DFT results

PBE run on Hf2GeSiO8 (space group I-4m2), on the lattice of Hf2SnSiO8 finished: calculated minimum direct energy gap = 3.865 eV